{"compound": "zinc-blende CdTe", "system": "phosphorus-silver pair (P(Te)–Ag(Cd)), charge +2, Cs symmetry, local vibrational mode: the 2nd highest of 4", "method": "r²SCAN", "remark": "the structure may be metastable in r2SCAN", "proportion of the vibrational mode's kinetic energy localised on the phosphorus of the defect": 0.86, "squared amplitude of the normalised mass-weighted eigenvector on a Te atom 2.58 Å from the defect P, larger of 2 such values": 0.07, "fraction of the mode's kinetic energy on a Te atom 2.58 Å from the defect's P atom (smaller fraction of 2 such atoms)": 0.07, "angle of the mode eigenvector to a ⟨110⟩ axis at the defect's phosphorus atom [deg]": 0}
{"compound": "α-quartz GeO₂", "system": "silicon-fluorine pair (Si(Ge)–F(O)), charge +1, C1 symmetry, local vibrational mode: the 3rd highest of 9", "method": "r²SCAN", "remark": "may lie within the host's longitudinal optical band", "proportion of the vibrational mode's kinetic energy carried by an O neighbour 1.62 Å away from the Si of the defect (greatest share of 3 such neighbours)": 0.40, "fraction of the mode's kinetic energy on an O atom 1.62 Å from the defect's Si (2nd largest fraction among 3 such atoms)": 0.23, "proportion of the vibrational mode's kinetic energy carried by an O neighbour 1.62 Å away from the Si of the defect (3rd greatest share of 3 such neighbours)": 0.17, "proportion of the vibrational mode's kinetic energy localised on the silicon of the defect": 0.12}
{"compound": "cubic Y2O3", "space_group": "Ia-3", "system": "vacancy of O next to interstitial H, charge -1, C1 symmetry, local vibrational mode: the highest of 3", "method": "r²SCAN", "proportion of the vibrational mode's kinetic energy localised on the hydrogen of the defect": 0.98, "angle of the mode eigenvector to a ⟨111⟩ axis at the defect's hydrogen atom [deg]": 15}
{"compound": "wurtzite GaN", "space_group": "P63mc", "system": "B on Ga's site next to interstitial Be, charge 0, C1 but nearly Cs symmetry, local vibrational mode: the 9th highest of 13, in a phonon gap", "method": "r²SCAN", "squared amplitude of the normalized mass-weighted eigenvector on a Ga atom 2.09 Å from the defect Be": 0.02, "tilt of the defect B atom's oscillation direction away from the c-axis [deg]": 61}
{"compound": "4H-SiC", "system": "gallium-boron pair (Ga(Si)–B(Si)), 4H polytype, charge 0, C1 symmetry, local vibrational mode: the highest of 2, mostly of atoms other than the defect's B, in a phonon gap", "method": "r²SCAN", "fraction of the mode's kinetic energy on a nearby C atom": 0.38, "squared amplitude of the normalized mass-weighted eigenvector on a C atom 1.70 Å from the defect B": 0.26, "proportion of the vibrational mode's kinetic energy localised on the boron of the defect": 0.04}
{"compound": "θ-Al2O3", "space_group": "C2/m", "system": "N on O's site, charge +2, at a 3-fold site of O, C1 symmetry, local vibrational mode: the only one, mainly a stretch of O-N", "method": "r²SCAN", "proportion of the vibrational mode's kinetic energy localised on the nitrogen of the defect": 0.55, "normalized kinetic energy distribution (KED) weight in the mode for a neighboring O atom 1.40 Å away from the defect's N": 0.42}
{"compound": "wurtzite ZnO", "space_group": "P63mc", "system": "Ag on Zn's site next to Si on Zn's site, charge +1, C1 symmetry, local vibrational mode: the 2nd highest of 5", "method": "r²SCAN", "proportion of the vibrational mode's kinetic energy localised on the silicon of the defect": 0.43, "normalized kinetic energy distribution (KED) weight in the mode for a neighboring O atom 1.67 Å away from the defect's Si": 0.30, "normalized kinetic energy distribution (KED) weight in the mode for a neighboring O atom 1.66 Å away from the defect's Si": 0.23, "tilt of the defect Si atom's oscillation direction away from the c-axis [deg]": 90}
{"compound": "zinc-blende GaAs", "space_group": "F-43m", "system": "vacancy of As next to interstitial H, charge 0, Cs symmetry, local vibrational mode: the 2nd highest of 3, a bend or wag of H across its bond to Ga", "method": "r²SCAN", "remark": "the cell may be too small; less sure, as it changed much with one k-point", "proportion of the vibrational mode's kinetic energy localised on the hydrogen of the defect": 0.97, "angle of the mode eigenvector to a ⟨110⟩ axis at the defect's hydrogen atom [deg]": 0}
{"compound": "2H-MoS₂", "space_group": "#194", "system": "carbon-carbon pair (C(S)–C(S)), 2H polytype, at the measured lattice, charge -1, D3h symmetry, local vibrational mode: the highest of 5, shared by the defect's C and C", "method": "r²SCAN", "kinetic energy distribution (KED) fraction for one of the two C atoms in the defect": 0.47, "mode kinetic energy fraction on the second of the defect's two C atoms": 0.47, "squared amplitude of the normalized mass-weighted eigenvector on a Mo atom 2.03 Å from the defect C": 0.03, "vibration angle from the c-axis for one of the two defect C atoms [deg]": 5}
{"compound": "monoclinic ZrO2", "space_group": "P21/c", "system": "Ga on Zr's site next to N on O's site, charge +4, at a 3-fold site of O, C1 symmetry, local vibrational mode: the highest of 3, mainly a stretch of O-N", "method": "r²SCAN", "remark": "the structure may be metastable in r2SCAN", "proportion of the vibrational mode's kinetic energy localised on the nitrogen of the defect": 0.57, "normalized kinetic energy distribution (KED) weight in the mode for a neighboring O atom 1.23 Å away from the defect's N": 0.42}
{"compound": "diamond-cubic Ge", "system": "carbon-bismuth pair (C(Ge)–Bi(Ge)), at the measured lattice, charge -1, C3v symmetry, local vibrational mode: the 2nd highest of 2", "method": "r²SCAN", "remark": "the structure may be metastable in r2SCAN; may depend on the cell's size and k-points", "proportion of the vibrational mode's kinetic energy localised on the carbon of the defect": 0.24, "maximum kinetic energy distribution (KED) fraction among the 3 germanium atoms 2.02 Å from the defect's carbon": 0.05, "fraction of the mode's kinetic energy on a Ge atom 2.02 Å from the defect's C atom (2nd largest fraction among 3 such atoms)": 0.05, "squared amplitude of the normalised mass-weighted eigenvector on a Ge atom 2.02 Å from the defect C, 3rd largest of 3 such values": 0.05, "angle of the mode eigenvector to a ⟨111⟩ axis at the defect's carbon atom [deg]": 0}
{"compound": "ordered Hf₀.₅Zr₀.₅O₂", "space_group": "#7", "system": "tungsten-silicon pair (W(Hf)–Si(Hf)), polar orthorhombic phase, Hf and Zr in alternate (001) planes, charge +2, C1 symmetry, local vibrational mode: the 2nd highest of 3 found about its light atoms, mainly a stretch of O-Si", "method": "r²SCAN", "normalized kinetic energy distribution (KED) weight in the mode for a neighboring O atom 1.65 Å away from the defect's Si": 0.53, "proportion of the vibrational mode's kinetic energy localised on the silicon of the defect": 0.19, "normalized kinetic energy distribution (KED) weight in the mode for a neighboring O atom 1.67 Å away from the defect's Si": 0.17, "normalized kinetic energy distribution (KED) weight in the mode for a neighboring O atom 1.69 Å away from the defect's Si": 0.02}
{"compound": "zinc-blende InP", "space_group": "#216", "system": "hydrogen-tin pair (Hᵢ–Sn(In)), charge 0, C3v symmetry, local vibrational mode: the highest of 4, mainly a stretch of P-H", "method": "r²SCAN", "proportion of the vibrational mode's kinetic energy localised on the hydrogen of the defect": 0.97, "squared amplitude of the normalized mass-weighted eigenvector on a P atom 1.44 Å from the defect H": 0.03, "angle of the mode eigenvector to a ⟨111⟩ axis at the defect's hydrogen atom [deg]": 0}
{"compound": "zinc-blende GaP", "space_group": "F-43m", "system": "Si on Ga's site next to Si on Ga's site, charge 0, Cs symmetry, local vibrational mode: the 3rd highest of 6", "method": "r²SCAN", "remark": "the structure may be metastable in r2SCAN", "fraction of the mode's kinetic energy on the defect Si atom that is farther from its nearest P": 0.52, "squared amplitude of the normalised mass-weighted eigenvector on a P atom 2.28 Å from the defect Si, larger of 2 such values": 0.18, "fraction of the mode's kinetic energy on a P atom 2.28 Å from the defect's Si atom (smaller fraction of 2 such atoms)": 0.17, "fraction of the mode's kinetic energy on the defect Si atom that is closer to its nearest P": 0.05, "squared amplitude of the normalised mass-weighted eigenvector on a P atom 2.27 Å from the defect Si, larger of 2 such values": 0.03, "fraction of the mode's kinetic energy on a P atom 2.27 Å from the defect's Si atom (smaller fraction of 2 such atoms)": 0.02}
{"compound": "romarchite (SnO)", "system": "interstitial hydrogen (Hᵢ), charge +1, C1 but nearly Cs symmetry, local vibrational mode: the 2nd highest of 3, a bend or wag of H across its bond to O", "method": "r²SCAN", "remark": "the structure may be metastable in r2SCAN", "proportion of the vibrational mode's kinetic energy localised on the hydrogen of the defect": 0.98, "tilt of the defect H atom's oscillation direction away from the c-axis [deg]": 89}
{"compound": "hexagonal La₂O₃", "system": "nitrogen-hafnium pair (N(O)–Hf(La)), charge +3, at a 4-fold site of O, C1 symmetry, local vibrational mode: the only one found about its light atoms, mainly a stretch of O-N", "method": "r²SCAN", "proportion of the vibrational mode's kinetic energy localised on the nitrogen of the defect": 0.54, "normalized kinetic energy distribution (KED) weight in the mode for a neighboring O atom 1.37 Å away from the defect's N": 0.46, "tilt of the defect N atom's oscillation direction away from the c-axis [deg]": 58}